Calculations on ScTaO4 [P2_1/c] with GGA-PBEsol yield a calculated width of the largest electronic gap close to EF of 2.619 eV and a calculated ε(lowest unoccupied) − ε(highest occupied) of 2.619 eV.

Calculations on a neutral lanthanum vacancy in LaHBr2 [P6_3/mmc] (supercell of 32 atoms) with PBEsol+D3(BJ) (remark: doubtful) yield a calculated width of the largest electronic gap close to EF of 1.570 eV.